First-principles data

crystal	space group	system	theory	result
Nb3Mo3AgAl	Pmm2, no. 25	[010] axis strained by +2.4%, remaining dimensions unchanged	PET-OMat-S (machine-learned potential)	energy relative to the unstrained cell 7.736 meV/atom; uniaxial stress, positive in tension 5.849 GPa
cadmium germanium nitride	R3m, no. 160	+1% (0001) biaxial strain	PET-OMAD-S (machine-learned potential)	energy relative to the unstrained cell 1.640 meV/atom; mean in-plane stress, positive in tension 1.983 GPa